Computed values

1. MoRuCoAl in #47: DFT (r2SCAN) calculated band gap 0.0 eV
2. TiGa$_2$ in #65, +2.4% uniaxial strain along [010], other dimensions held: DFT (r2SCAN) mean distance to the nearest neighbour 2.676 Å, shortest distance from Ti to its first shell of neighbours 2.692 Å, longest distance from Ti to its first shell of neighbours 3.123 Å
3. CdSnSi$_2$O$_7$ in #5: DFT (r2SCAN) formation energy -2.4 eV/atom
4. ordered VS$_{1.25}$Se$_{0.5}$Te$_{0.25}$ in #156: rev-vdW-DF2 formation energy -0.8 eV/atom